α-cristobalite SiO2(101) with 4.9 single silanols per nm², band of the bend of OH bonded to Si (mixed with the bend of OH bonded to Mo; Mo-O stretch of O bonded to Mo; the higher in wavenumber of 2 such; one mode per cell) at the reacting site after the step O-MoOCl3* + H2O → O-MoOCl2(OH)* + HCl (earlier: MoOCl4 binds at O-H and loses Cl as HCl), 1.6 nm² cell; r2SCAN+rVV10 (remark: not checked against measurements; the product may have lower forms); surface-normal component of the infrared intensity per cell: 500 km/mol